Calculated properties

compound; system; method; remark; result
H–Si(100)(2×1) with one Si–H bond per dimer atom; "surface Si atom (bonded to H and 2 Si, and to Cl of the adsorbate; level with the adsorbate-free surface's top heavy atom) beside reacted GeCl4 (split into Cl3Ge (on Si) and Cl (on Si)), surface coverage 0.85 nm⁻²"; PBEsol ΔSCF on r2SCAN+rVV10 geometries; "its lab check passed, but had no case like this; other products may be lower"; "Si 2p3/2 XPS peak position on a binding-energy scale zeroed at the adsorbate-free surface's vacuum level and calibrated with one measured line 104.98 eV; Si 2p3/2 chemical shift referenced to the substrate's own Si 2p3/2 line 0.99 eV"
clean NiSi(010) surface (indexed in Pnma with b as the shortest axis); "surface Si atom (bonded to 4 Ni and Si, and to As of the adsorbate; 0.1 Å above the adsorbate-free surface's top heavy atom) beside reacted AsH3 (split into AsH (on Ni and Si) and 2 × H (on Si)), surface coverage 0.89 nm⁻²"; PBEsol ΔSCF on r2SCAN+rVV10 geometries; "its lab check passed, but had no case like this; the thin slab distorts; the surface is metastable, as it has a lower form; other products may be lower"; "Si 2p3/2 core-electron binding energy (CEBE) from E_F on a scale anchored to one measured line 99.63 eV; Si 2p3/2 chemical shift referenced to the substrate's own Si 2p3/2 line -0.14 eV"
SiO2(101) (α-cristobalite, OSiMe3: 2.4 nm⁻², OH: 2.4 nm⁻²); "surface Si atom (bonded to O and 2 C, and to C of the adsorbate; 1.4 Å below the adsorbate-free surface's top heavy atom) beside reacted 3-hexyne (turned into C7H13 (with CH3 from the slab, on Si)), surface coverage 0.61 nm⁻²"; PBEsol ΔSCF on r2SCAN+rVV10 geometries; "its lab check passed, but had no case like this; one of several forms of this termination; other products may be lower"; "Si 2p3/2 XPS peak position on a binding-energy scale zeroed at the adsorbate-free surface's vacuum level and calibrated with one measured line 105.35 eV; Si 2p3/2 chemical shift referenced to the substrate's own Si 2p3/2 line -2.23 eV"
uncovered (111) face of CoSi2 with a terminal silicon–cobalt–silicon trilayer; "surface Si atom (bonded to 3 Co and Si, and to N of the adsorbate; 1.4 Å below the adsorbate-free surface's top heavy atom) beside adsorbed atomic N, surface coverage 0.91 nm⁻²"; r2SCAN ΔSCF on r2SCAN+rVV10 geometries; "its lab check passed, but had no case like this; a bond of the surface opens"; "Si 2p3/2 core-electron binding energy (CEBE) from E_F on a scale anchored to one measured line 99.74 eV; Si 2p3/2 chemical shift referenced to the substrate's own Si 2p3/2 line 0.35 eV; initial-state contribution to the substrate-referenced silicon 2p3/2 binding-energy shift 0.22 eV; final-state relaxation term in BE(Si 2p3/2) − BE(substrate Si 2p3/2) 0.13 eV"